r²SCAN+rVV10 shifted to the HSE06 gap predicts that C10H8F5O4Re (P-1) has a refractive index n at 42° from [100] (λ = 589 nm) of 1.70, a n(589 nm) at 36° from the b axis of 1.91 and a refractive index (589 nm, 48° from c) of 1.95.
r²SCAN+rVV10 predicts that triclinic Cs2(C6HO4Cl2)2(C6H2O4Cl2)·6H2O (#2) has a distance to the convex hull of 219 meV/atom, a cohesive energy of 4.73 eV atom⁻¹ and a ρ_calc of 2.37 g/cm^3.